Computed values

| crystal | case | functional | remark | result |
|---|---|---|---|---|
| amorphous In-Ga oxide (In:Ga = 1:2) | Ga atom (bonded to 4 O; 3.43 Å from the defect) at an O vacancy (charge 0; the missing O was bonded to 3 Ga; nearest metals Ga at 1.6 Å, Ga at 2.0 Å, Ga at 2.1 Å, In at 3.3 Å and Ga at 3.4 Å) | LAK on r2SCAN geometries | such values missed their lab check; a learned potential made the glass; includes a lasting rearrangement of the glass | quadrupole interaction constant C_Q of the ⁷¹Ga nucleus 19.8 MHz |
| amorphous In-Ga oxide (In:Ga = 1:1) | Ga atom (neighbours O at 1.86, 1.87 and 1.90 Å; H at 1.61 Å; nearest metal Ga at 3.18 Å; 1.61 Å from the defect) at an O vacancy holding one H (charge +1; as H on metal; the missing O was bonded to 3 In and 1 Ga; nearest metals Ga at 1.9 Å, In at 2.3 Å, In at 2.6 Å, In at 2.7 Å and Ga at 3.6 Å) | HSE06 on r2SCAN geometries | such values missed their lab check; a learned potential made the glass | quadrupole interaction constant C_Q of the ⁷¹Ga nucleus 13.8 MHz; asymmetry parameter of the nuclear quadrupole interaction 0.45 |
| amorphous gallium zinc oxide with an atomic Ga:Zn ratio of 1:1 | Ga atom (neighbours O at 1.80, 1.83 and 1.89 Å; H at 1.65 Å; nearest metal Zn at 3.11 Å; 1.65 Å from the defect) at an O vacancy holding one H (charge -1; as H on metal; the missing O was bonded to 2 Ga and 2 Zn; nearest metals Ga at 1.7 Å, Zn at 2.1 Å, Ga at 2.3 Å, Zn at 2.4 Å and Zn at 2.8 Å) | LAK on r2SCAN geometries | such values missed their lab check; a learned potential made the glass; it may ionize in a larger cell; metals trap two of the electrons | quadrupole interaction constant C_Q of the ⁷¹Ga nucleus 18.0 MHz; asymmetry parameter of the nuclear quadrupole interaction 0.66 |
| a-In–Ga–Zn–O with cation ratio In:Ga:Zn = 1:3:6 | Ga atom (bonded to 4 O; 3.50 Å from the defect) at interstitial H (charge -1; as H on metal; nearest metals Zn at 1.6 Å, Zn at 1.9 Å, Zn at 2.7 Å, Ga at 2.9 Å and Zn at 3.3 Å) | r2SCAN meta-GGA | such values missed their lab check; a learned potential made the glass; usually not the lowest form at this charge; includes a lasting rearrangement of the glass | quadrupole interaction constant C_Q of the ⁷¹Ga nucleus 16.8 MHz; asymmetry parameter of the nuclear quadrupole interaction 0.84 |
| Ga$_{2}$O$_{3}$ (amorphous) | Ga atom (bonded to 4 O at 1.82 to 1.89 Å), undefected host, quenched structure no. 7 | r2SCAN meta-GGA | such values missed their lab check; a learned potential made the glass | quadrupole interaction constant C_Q of the ⁷¹Ga nucleus -11.0 MHz; asymmetry parameter of the nuclear quadrupole interaction 0.85 |
| a-In–Ga–Zn–O with cation ratio In:Ga:Zn = 1:3:2 | Ga atom (bonded to 4 O; 3.10 Å from the defect) at an O vacancy (charge +2; the missing O was bonded to 2 Ga; nearest metals Ga at 1.6 Å, Ga at 2.7 Å, Zn at 2.8 Å, Ga at 3.1 Å and In at 3.5 Å) | LAK on r2SCAN geometries | such values missed their lab check; a learned potential made the glass; includes a lasting rearrangement of the glass; the sign means little, as η is near 1 | quadrupole interaction constant C_Q of the ⁷¹Ga nucleus -12.5 MHz |
| amorphous indium gallium oxide with an atomic In:Ga ratio of 2:1 | Ga atom (neighbours O at 1.89, 1.89, 1.94, 2.04 and 2.04 Å; nearest metal Ga at 3.08 Å; 3.77 Å from the defect) at interstitial H (charge +1; as a hydroxyl; nearest metals In at 2.6 Å, In at 2.8 Å, In at 2.8 Å, Ga at 3.3 Å and In at 3.6 Å) | r2SCAN meta-GGA | such values missed their lab check; a learned potential made the glass | quadrupole interaction constant C_Q of the ⁷¹Ga nucleus 20.3 MHz; asymmetry parameter of the nuclear quadrupole interaction 0.66 |
| amorphous gallium zinc oxide with an atomic Ga:Zn ratio of 5:1 | Ga atom (bonded to 4 O; 3.80 Å from the defect) at an O vacancy holding one H (charge +1; as H on metal; the missing O was bonded to 3 Ga; nearest metals Ga at 1.6 Å, Ga at 1.9 Å, Ga at 3.0 Å, Ga at 3.2 Å and Ga at 3.6 Å) | HSE06 on r2SCAN geometries | such values missed their lab check; a learned potential made the glass; includes a lasting rearrangement of the glass | quadrupole interaction constant C_Q of the ⁷¹Ga nucleus -18.6 MHz |
| amorphous In-Ga-Zn oxide (In:Ga:Zn = 1:4:1) | Ga atom (neighbours O at 1.84, 1.87 and 1.93 Å; H at 1.58 Å; nearest metal In at 3.05 Å; 1.58 Å from the defect) at an O vacancy holding one H (charge +1; as H on metal; the missing O was bonded to 1 In, 2 Ga and 1 Zn; nearest metals Ga at 1.8 Å, In at 2.3 Å, Ga at 2.8 Å, Zn at 2.9 Å and Zn at 3.2 Å) | LAK on r2SCAN geometries | such values missed their lab check; a learned potential made the glass | quadrupole interaction constant C_Q of the ⁷¹Ga nucleus -17.4 MHz; asymmetry parameter of the nuclear quadrupole interaction 0.87 |
| amorphous gallium zinc oxide with an atomic Ga:Zn ratio of 2:1 | Ga atom (bonded to 4 O; 3.59 Å from the defect) at an O vacancy holding one H (charge +1; as H on metal; the missing O was bonded to 2 Ga and 1 Zn; nearest metals Zn at 1.7 Å, Ga at 1.8 Å, Ga at 3.1 Å, Ga at 3.3 Å and Ga at 3.3 Å) | LAK on r2SCAN geometries | such values missed their lab check; a learned potential made the glass | quadrupole interaction constant C_Q of the ⁷¹Ga nucleus -13.8 MHz |
| a-In–Ga–Zn–O with cation ratio In:Ga:Zn = 2:3:1 | Ga atom (bonded to 4 O; to 5 O without the defect; 2.40 Å from the defect) at an O vacancy holding one H (charge +1; as H on metal; the missing O was bonded to 3 In and 1 Ga; nearest metals In at 2.3 Å, In at 2.4 Å, Ga at 2.4 Å, In at 2.5 Å and Ga at 2.8 Å) | r2SCAN meta-GGA | such values missed their lab check; a learned potential made the glass | quadrupole interaction constant C_Q of the ⁷¹Ga nucleus 12.9 MHz; asymmetry parameter of the nuclear quadrupole interaction 0.58 |
| a-In–Ga–Zn–O with cation ratio In:Ga:Zn = 5:1:3 | Ga atom (bonded to 5 O at 1.82 to 2.25 Å), undefected host, quenched structure no. 6 | r2SCAN meta-GGA | such values missed their lab check; a learned potential made the glass; the sign means little, as η is near 1 | quadrupole interaction constant C_Q of the ⁷¹Ga nucleus -18.6 MHz; asymmetry parameter of the nuclear quadrupole interaction 0.98 |
| amorphous indium gallium oxide with an atomic In:Ga ratio of 3:1 | Ga atom (bonded to 4 O; 3.24 Å from the defect) at interstitial H (charge -1; as H on metal; nearest metals Ga at 1.6 Å, Ga at 2.9 Å, In at 2.9 Å, In at 3.0 Å and Ga at 3.2 Å) | HSE06 on r2SCAN geometries | such values missed their lab check; a learned potential made the glass; usually not the lowest form at this charge | quadrupole interaction constant C_Q of the ⁷¹Ga nucleus 12.6 MHz |
| amorphous Ga-Zn oxide (Ga:Zn = 1:5) | Ga atom (bonded to 4 O; 3.30 Å from the defect) at interstitial H (charge -1; as a hydroxyl; nearest metals Zn at 2.4 Å, Zn at 2.5 Å, Zn at 2.5 Å, Zn at 2.8 Å and Zn at 3.1 Å) | r2SCAN meta-GGA | such values missed their lab check; a learned potential made the glass; it may ionize in a larger cell; metals trap two of the electrons, and in HSE06 such forms are almost never as stable as charge +1 | quadrupole interaction constant C_Q of the ⁷¹Ga nucleus -13.0 MHz; asymmetry parameter of the nuclear quadrupole interaction 0.66 |
| a-InGaZnO$_{4}$ (low density, 5.24 g/cc) | Ga atom (bonded to 4 O; 3.93 Å from the defect) at an O vacancy with one H 2.6 Å away (charge -1; as H on metal; the missing O was bonded to 2 In and 2 Zn; the metals nearest to the vacant site are In at 1.6 Å, In at 2.0 Å, Zn at 2.2 Å, Zn at 2.3 Å and Ga at 3.4 Å) | HSE06 on r2SCAN geometries | such values missed their lab check; a learned potential made the glass; metals trap two of the electrons, and in HSE06 such forms are almost never as stable as charge +1 | quadrupole interaction constant C_Q of the ⁷¹Ga nucleus 12.9 MHz |
| a-In–Ga–Zn–O with cation ratio In:Ga:Zn = 2:1:3 | Ga atom (bonded to 4 O at 1.87 to 1.94 Å), undefected host, quenched structure no. 4 | HSE06 on r2SCAN geometries | such values missed their lab check; a learned potential made the glass | quadrupole interaction constant C_Q of the ⁷¹Ga nucleus 18.4 MHz |
| a-In–Ga–Zn–O with cation ratio In:Ga:Zn = 5:1:6 | Ga atom (bonded to 4 O; 3.86 Å from the defect) at interstitial H (charge +1; as a hydroxyl; nearest metals Zn at 2.4 Å, Ga at 2.5 Å, In at 2.7 Å, In at 2.7 Å and In at 3.0 Å) | r2SCAN meta-GGA | such values missed their lab check; a learned potential made the glass; includes a lasting rearrangement of the glass | quadrupole interaction constant C_Q of the ⁷¹Ga nucleus 19.8 MHz; asymmetry parameter of the nuclear quadrupole interaction 0.76 |
| a-In–Ga–Zn–O with cation ratio In:Ga:Zn = 1:2:1 | Ga atom (bonded to 4 O; 2.22 Å from the defect) at interstitial H (charge -1; as a hydroxyl; nearest metals Ga at 2.2 Å, Zn at 2.4 Å, Zn at 2.5 Å, Ga at 2.5 Å and Zn at 2.6 Å) | HSE06 on r2SCAN geometries | such values missed their lab check; a learned potential made the glass; metals trap two of the electrons, and in HSE06 such forms are almost never as stable as charge +1; includes a lasting rearrangement of the glass | quadrupole interaction constant C_Q of the ⁷¹Ga nucleus 9.6 MHz |
| amorphous In-Ga oxide (In:Ga = 1:5) | Ga atom (bonded to 4 O; 3.46 Å from the defect) at an O vacancy holding two H (charge +2; as one H on metal and a hydroxyl; the missing O was bonded to 1 In and 2 Ga; nearest metals Ga at 1.8 Å, Ga at 1.9 Å, In at 2.5 Å, Ga at 3.2 Å and Ga at 3.6 Å) | r2SCAN meta-GGA | such values missed their lab check; a learned potential made the glass | quadrupole interaction constant C_Q of the ⁷¹Ga nucleus -14.1 MHz; asymmetry parameter of the nuclear quadrupole interaction 0.87 |
| a-In–Ga–Zn–O with cation ratio In:Ga:Zn = 1:1:2 | Ga atom (neighbours O at 1.86, 1.86, 1.86 and 1.97 Å; nearest metal Ga at 2.83 Å; 3.33 Å from the defect) at an O vacancy (charge +2; the missing O was bonded to 1 Ga and 3 Zn; nearest metals Zn at 1.7 Å, Zn at 2.4 Å, Ga at 2.4 Å, Zn at 3.0 Å and Ga at 3.3 Å) | HSE06 on r2SCAN geometries | such values missed their lab check; a learned potential made the glass; includes a lasting rearrangement of the glass | quadrupole interaction constant C_Q of the ⁷¹Ga nucleus 39.0 MHz; asymmetry parameter of the nuclear quadrupole interaction 0.40 |
| a-In–Ga–Zn–O with cation ratio In:Ga:Zn = 4:1:1 | Ga atom (bonded to 4 O; 3.93 Å from the defect) at an O vacancy (charge 0; the missing O was bonded to 2 In, 1 Ga and 1 Zn; nearest metals Zn at 1.7 Å, Ga at 2.0 Å, In at 2.4 Å, In at 2.6 Å and Ga at 3.2 Å) | HSE06 on r2SCAN geometries | such values missed their lab check; a learned potential made the glass | quadrupole interaction constant C_Q of the ⁷¹Ga nucleus 28.7 MHz |
| a-In–Ga–Zn–O with cation ratio In:Ga:Zn = 3:2:1 | Ga atom (bonded to 4 O; 3.55 Å from the defect) at an O vacancy holding two H (charge +2; as one H on metal and a hydroxyl; the missing O was bonded to 2 In and 2 Ga; nearest metals Ga at 1.7 Å, In at 2.3 Å, In at 2.4 Å, Ga at 2.6 Å and In at 3.5 Å) | r2SCAN meta-GGA | such values missed their lab check; a learned potential made the glass | quadrupole interaction constant C_Q of the ⁷¹Ga nucleus -33.7 MHz; asymmetry parameter of the nuclear quadrupole interaction 0.18 |
| amorphous In-Ga-Zn oxide (In:Ga:Zn = 2:1:1) | Ga atom (bonded to 4 O at 1.81 to 1.95 Å) (the higher in coupling of 2 such), defect-free, quenched sample 8 | HSE06 on r2SCAN geometries | such values missed their lab check; a learned potential made the glass | quadrupole interaction constant C_Q of the ⁷¹Ga nucleus 23.6 MHz |
| amorphous In-Ga-Zn oxide (In:Ga:Zn = 1:1:4) | Ga atom (bonded to 4 O; to 5 O without the defect; 2.32 Å from the defect) at an O vacancy (charge +2; the missing O was bonded to 1 In, 1 Ga and 2 Zn; nearest metals Zn at 2.1 Å, Zn at 2.3 Å, Ga at 2.3 Å, In at 2.6 Å and Ga at 2.9 Å) | LAK on r2SCAN geometries | such values missed their lab check; a learned potential made the glass | quadrupole interaction constant C_Q of the ⁷¹Ga nucleus -13.3 MHz |